Computed values

TiS3 in P21/m, La substituting for Ti, 1 in 8
functional: vdW-DF2
net spin moment of the cell: 0.992 μB
largest spin moment on one atom: 0.089 μB

La2IrPd3Ga4 in P-4m2
functional: r2SCAN
lattice constant a: 4.349 Å
lattice constant c: 10.23 Å

CsAlCl4 in Pnma, (1 0 0) facet, t_film = 17.5 Å
functional: HSE06
mean distance to the nearest neighbour: 2.383 Å
distance between the film's outermost nuclei: 16.94 Å
shortest distance between two atoms: 2.132 Å

Ta3Ru2Al in P4/mmm, neutral Ru vacancy, 24-atom cell
functional: r2SCAN
mean outward shift of the defect site's first shell of neighbours: -0.021 Å
largest shift of a host atom: 0.109 Å

In2O3 in R-3, (11-20) facet, t_film = 8.3 Å
functional: PBEsol
electron affinity: 5.68 eV
experimental value: In2O3 (Ia-3): electron affinity 4.5 eV

Ca2Rh6B in Fm-3m, (1 1 1) facet, t_film = 4.7 Å
functional: PBEsol
work function: 3.74 eV

In5Al3P7Sb in Pm, substitutional arsenic impurity at the phosphorus site (As_P) (site 7 of 7), 1-in-14 replacement
functional: TPSS
remark: doubtful: it includes the strain energy of another functional's geometry
substitution energy: 0.08 eV

In4Ga2PAs5 in Pm, neutral arsenic vacancy (V_As) (site 3 of 5), supercell size: 24 atoms
functional: LDA
remark: doubtful
net spin moment of the cell: 0.351 μB
largest spin moment on one atom: 0.070 μB

La4CSe3 in P2/c, (110) surface, 10.7 Å film
functional: MS-PBEl
calculated band gap: 0.00 eV

Ca2Rh in Fm-3m, (1 1 1) facet, t_film = 15.7 Å
functional: MS0
density of states within about 0.2 eV of the Fermi level: 0.799 states/eV per atom

rocksaline MgMoN2, substitutional gadolinium impurity at the molybdenum site (Gd_Mo), 1-in-8 replacement
functional: HSE12s
remark: doubtful
net spin moment of the cell: 9.778 μB
largest spin moment on one atom: 7.017 μB

TiTa3Mo4 in P4/mmm
functional: TASK
density of states within about 0.4 eV of the Fermi level: 0.931 states/eV per atom

Ba2VO4 in I4/mmm
functional: PBEsol+DMFT
largest lasting moment of a d shell in the paramagnet: 0.951 μB
largest instantaneous moment of a d shell: 1.563 μB

Cu5O8 in F-43m
functional: PBEsol+SOC
magnetic moment: 0.36 μB/atom

BaSr4Ca in Amm2
functional: r2SCAN
bulk modulus: 12 GPa

Sr3RhN3 in P63/m, (0001) surface, 13.1 Å film
functional: r2SCAN
mean distance to the nearest neighbour: 2.200 Å
distance between the film's outermost nuclei: 10.53 Å
shortest distance between two atoms: 1.867 Å

TiPtAu in I4mm, (1 1 0) facet, t_film = 11.8 Å
functional: HSE06
calculated band gap: 0.00 eV

K2BeO2 in P21/c, (0 1 0) facet, t_film = 8.6 Å
functional: HLE16
electron affinity: 1.57 eV

CoTe in P4/nmm
functional: MS1
density of states within about 0.4 eV of the Fermi level: 0.756 states/eV per atom

BaGaAlTe4 in P4/nbm, (1 0 0) facet, t_film = 12.6 Å
functional: LDA
electron affinity: 4.14 eV

SrPtCuAl5 in Imm2, neutral Al-on-Pt antisite, 32-atom cell
functional: r2SCAN
density of states within about 0.4 eV of the Fermi level: 0.256 states/eV per atom

Sc4RuAg3 in P4/mmm, (1 1 0) facet, t_film = 9.2 Å
functional: HSE06
calculated band gap: 0.00 eV

NbWMo2 in Immm, (100) surface, 7.9 Å film
functional: r2SCAN
surface energy: 3.62 J/m2

Rb2CaBr4 in C2/m
functional: HSE06
lattice constant a: 14.34 Å
lattice constant b: 4.407 Å
lattice constant c: 9.196 Å

Ti6ZnGa in Pm-3
functional: PBEsol+DMFT
largest lasting moment of a d shell in the paramagnet: 0.194 μB
largest instantaneous moment of a d shell: 1.680 μB
mass enhancement of the quasiparticles: 1.227

Pt2BiSb in P-6m2, neutral antimony vacancy (V_Sb), supercell size: 32 atoms
functional: r2SCAN
density of states within about 0.4 eV of the Fermi level: 0.468 states/eV per atom

La2Pt2Au in P4/mbm, (101) surface, 12.1 Å film
functional: r²SCAN+D3(BJ)-ATM
remark: doubtful: it includes the strain energy of another functional's geometry
surface energy: 1.27 J/m2

Fe2Co3Pd3 in P-4m2, substitutional rhodium impurity at the cobalt site (Rh_Co) (next to 2 Co, 4 Fe and 6 Pd), 1-in-12 replacement
functional: BEEF-vdW
density of states within about 0.4 eV of the Fermi level: 0.821 states/eV per atom
spin polarisation near the Fermi level: -58.12 %
net spin moment of the cell: 46.4 μB
largest spin moment on one atom: 3.026 μB

BaCa2Mg2In2 in R-3m, (11-20) facet, t_film = 7.6 Å
functional: AM05
remark: doubtful: it includes the strain energy of another functional's geometry
surface energy: 0.75 J/m2

HfVS2Se2 in Pm, ultrathin sheet, number of layers: 2
functional: HSE06+D3(BJ)
remark: doubtful: the cells may be in different spin or electronic states, so their differences needn't come from the stated change
density of states within about 0.2 eV of the Fermi level: 0.148 states/eV per atom
spin polarisation near the Fermi level: 41.68 %
largest spin moment on one atom: 1.450 μB

CuInS2 in Pnma, (0 1 0) facet, t_film = 9.5 Å
functional: PET-OMat-S (machine-learned potential)
surface energy: 0.35 J/m2

Ba4Si3GeN8 in P-4
functional: PBEsol
hole mass (harmonic mean over directions): 0.871 m_e
median energy of the optical transitions: 6.580 eV